Task: estimate the rev-vdW-DF2 result for Hf(OtBu)4 adsorbed on Ru(0001), with a full layer of H in fcc hollows (molecular adsorption, coverage 0.63 nm⁻²) (remark: not checked against measurements).
Answer: electronic adsorption energy ΔE_ads, exothermic negative -0.85 eV

Task: estimate the DFT (r2SCAN) result for monoclinic HfO₂ (P21/c) alloyed with Si and Ce at 6.25% and 6.25% of the metal sites, respectively (fully relaxed, single Hf₂₈Si₂Ce₂O₆₄ SQS) (remark: not checked against measurements).
Answer: shortest pseudocubic lattice parameter 5.131 angstrom, pseudocubic lattice parameter bpc, with apc ≤ bpc ≤ cpc 5.135 angstrom and longest pseudocubic lattice parameter 5.376 angstrom

Task: estimate the DD-PBE0 on r2SCAN geometries result for Si-rich a-SiN:H (13% H) containing one added Al atom (in charge state +1, EF = (E_VBM + E_CBM)/2, averaged over the most favourable site per cell) (remark: not checked against measurements; the glass is a bond-switching model).
Answer: solution energy (atomic Al reference) -3.06 eV

Task: estimate the rev-vdW-DF2 result for a (201) slab of orthorhombic scandium monosilicide (Cmcm) (axes: 4.0 × 9.9 × 3.7 Å) (remark: not checked against measurements).
Answer: workfunction 3.85 eV

Task: estimate the TASK on r2SCAN+rVV10 geometries result for a short-circuited Ru(0001)/wurtzite Al₀.₆₇Sc₀.₃₃N(0001)/Ru(0001) capacitor (abrupt-interface single-domain model, film of 6 cation layers, zigzag-chain ordering of the minority cation, hcp Ru coherently strained to the film) (remark: not checked against measurements; the film is so thin that its interfaces distort its middle).
Answer: E⊥ in the film (normal to the film plane, negative if opposing P) 4.1 MV/cm

Task: estimate the ωB97M-V//ωB97X-D3(BJ) result for gaseous SiClBr (name: bromochlorosilylene).
Answer: Si 3p character of the added electron's orbital in the geometry-optimised anion 84 %, Br 4p character of the added electron's orbital in the geometry-optimised anion 7 %, Cl 3p character of the added electron's orbital in the geometry-optimised anion 7 % and √⟨r²⟩ of the excess-electron orbital at the anion's equilibrium structure 2.0 angstrom

Task: estimate the PBEsol ΔSCF on r2SCAN+rVV10 geometries result for a C atom (bonded to 3 H and C; one of 2 alike) of intact adsorbed iPrOH on bare (111)-oriented rhodium surface (surface coverage 1.01 nm⁻²) (remark: not checked against measurements).
Answer: core-level C 1s binding-energy shift (relative to C bonded to 3 H and C in gaseous iPrOH, after adding the adsorbate-free surface's work function) -0.92 eV

Task: estimate the CCSD(T)//ωB97X-D3(BJ) result for TaCl₂⁻ formation by electron attachment to gas-phase TaOCl₂ with loss of a neutral oxygen atom (remark: not checked against measurements; a ground state's spin is unsure).
Answer: thermochemical threshold Eth(0 K) 6.52 eV

Q: What does DFT (PBEsol) give for Yb:ZrO₂ in the antipolar Pbca phase, 6.25 cation% Yb, with compensating V_O on 1.56% of O sites (fully relaxed, single Zr₃₀Yb₂O₆₃ SQS) (remark: not checked against measurements)?
A: The shortest pseudocubic lattice parameter is 5.035 angstrom, the pseudocubic lattice parameter bpc, with apc ≤ bpc ≤ cpc is 5.096 angstrom and the longest pseudocubic lattice parameter is 5.255 angstrom.

Q: What does rev-vdW-DF2 on r2SCAN+rVV10 geometries give for one Mo atom on free-standing monolayer 1T-ZrS2 with two S vacancies, one in each face and as close as they can be (remark: the same calculation in r2SCAN+rVV10 missed its lab check; may not be converged; includes a lasting relaxation of the sheet; the empty opening is metastable)?
A: The relative energy of the permeation transition state (reference: isolated atom) is -3.42 eV and the energy difference between the penetration transition state and an adatom on the pristine sheet, positive if the transition state is higher is 1.20 eV.

Task: estimate the r2SCAN+rVV10 on rescaled rev-vdW-DF2 geometries result for an interstitial H atom beneath the Cu(111) surface (2.0 H atoms/nm², lowest-energy site within 2.15 Å below the surface) (remark: the same calculation in rev-vdW-DF2 missed its lab check on pure metals).
Answer: energy change per hydrogen atom absorbed from H₂ gas (negative if energy is released) 0.43 eV and E − E(H on surface) 0.78 eV

Q: What does r2SCAN + transition-state theory with a kT/h prefactor give for V_O defect in the interface region of a-SiO₂ on a-InGaZnO₄ (0.3 Å into the amorphous SiO2 from interface 1, total charge 0, reaction: the O vacancy + H2 → 2 H on its cations) (remark: one path at one site in one model; may include a change elsewhere in the stack; not checked against measurements)?
A: The base-10 logarithm of the zero-point-corrected forward rate in s⁻¹ at 125 °C is -2.7, the base-10 logarithm of the zero-point-corrected forward rate in s⁻¹ at 400 °C is 3.9, the log10(k_rev/s⁻¹) with zero-point energy correction at 125 °C is -13.9 and the log10(k_rev/s⁻¹) with zero-point energy correction at 400 °C is -2.7.

Task: estimate the PBEsol on rescaled r2SCAN geometries result for an unsupported Ø 0.56 nm nanowire with [100] axial orientation, made of cubic nickel monoaluminide (Pm3̄m) (periodic Al₃Ni₃ cell of 6 atoms, current parallel to the wire, at 300 K) (remark: not checked against measurements; functionals differ widely on its moments; its moments gain little, and may vanish with more k-points).
Answer: ballistic conductance at -0.2 eV relative to the Fermi level 3.32 G₀, ballistic conductance at -0.1 eV relative to the Fermi level 4.05 G₀, ballistic conductance at +0.1 eV relative to the Fermi level 5.01 G₀ and ballistic conductance at +0.2 eV relative to the Fermi level 5.31 G₀

Q: What does TASK give for V_O defect in the interface region of a-HfO₂ on a-Al₂O₃ (within a-Al₂O₃, 4.2 Å beyond interface 2, first shell of 3 Al) (remark: one site in one model; a metastable level in HSE06; the same calculation in HSE06 missed its lab check)?
A: The (+1/0) charge transition level above the VBM of amorphous HfO₂ is 2.61 eV.

Task: estimate the r2SCAN+rVV10 result for one NO molecule in amorphous H₁₂Si₁₀₈ (a-Si:H, 10 at.% H) (at the minimum-energy site of one simulation cell, centre 2.51 Å from the closest atom of the guest-free glass, closest contact N···H = 2.36 Å) (remark: not checked against measurements; a learned potential made the glass; the search can miss sites where the gas takes an electron or reacts; for the intact gas, which may also react with the glass).
Answer: solution energy (relative to the free gas, negative if bound) -0.29 eV and change in zero-point energy on dissolution 0.03 eV

Task: estimate the r2SCAN+rVV10 result for Be-doped wurtzite ZnO with Be on 25% of cation sites ((0001) layer biaxially strained by -3%, one quasi-random Zn₃₆Be₁₂O₄₈ structure, one polar domain) (remark: this method missed its lab check; functionals disagree widely).
Answer: substrate-clamped piezoelectric constant d33,f in the out-of-plane direction 1.53 pm/V